With r²SCAN+rVV10//rev-vdW-DF2, we obtain for the reaction Ir(CH2CHCHCH2)(Cp)* → Ir(CH2CHCCH2)(Cp)* + H* on Ir(211) precovered with 1.6 (Cp) per nm² (1.82 nm² cell) (remark: the same calculation in rev-vdW-DF2 missed its lab check on clean surfaces' barriers) an activation barrier from the adsorbed reactant of 0.90 eV and an energy of the transition state relative to the gas-phase reactant of -3.40 eV.
With r²SCAN+rVV10//rev-vdW-DF2, we obtain for CH3OH* → CH2OH* + H* on Mo(110) already carrying 6.2 × 10¹⁴ I adatoms/cm² (1.12 nm² cell) (remark: the same calculation in rev-vdW-DF2 missed its lab check on clean surfaces' barriers) an activation barrier from the adsorbed reactant of 1.13 eV, a reverse activation barrier from the separately adsorbed products of 1.09 eV, an energy of the transition state relative to the gas-phase reactant of 0.52 eV and an energy of the transition state less that on the clean surface, both relative to the gas of 0.77 eV.
Calculations on the reaction CH3CH* → CH3* + CH* on Al/Cu-terminated θ-CuAl2(101) with RPBE//rev-vdW-DF2 (remark: the surface itself rearranges) yield an activation barrier from the adsorbed reactant of 1.67 eV.
With optB88-vdW//rev-vdW-DF2, we obtain for SiH4* → SiH3* + H* on Ru(0001) already carrying 11.8 × 10¹⁴ F adatoms/cm² (1.02 nm² cell) (remark: the same calculation in rev-vdW-DF2 missed its lab check on clean surfaces' barriers; the barrier may be too high, as the path starts above the reactants' lowest state; the layer rearranges into a higher form than its reference, and a lower one may exist; a lower path, on which other bonds change too, may exist; the barrier may be too low, as DFT didn't follow the whole path) an activation barrier from the adsorbed reactant of 0.89 eV.
With RPBE//rev-vdW-DF2, we obtain for the reaction NH3* → NH2* + H* on Rh(211) precovered with 1.7 acac per nm² (1.78 nm² cell, acac: acetylacetonate) an activation barrier from the adsorbed reactant of 1.19 eV and a reverse activation barrier from the separately adsorbed products of 1.24 eV.
Calculations on 1-dimethylamino-2-propoxide ligand loss from AlH(dmap)* on Al-terminated Ni2Al3(10-11), leaving AlH* and dmap* on the surface (dmap: 1-dimethylamino-2-propoxide) with rev-vdW-DF2 (remark: this method missed its lab check; DFT didn't follow the whole path) yield an activation barrier from the adsorbed reactant of 0.99 eV.
With r²SCAN+rVV10//rev-vdW-DF2, we obtain for the elementary step CH3NC* → CH2NC* + H* at the Al/Ru-terminated (110) surface of RuAl (remark: the same calculation in rev-vdW-DF2 missed its lab check; the slab's lower magnetic state isn't used) an activation barrier from the adsorbed reactant of 0.96 eV.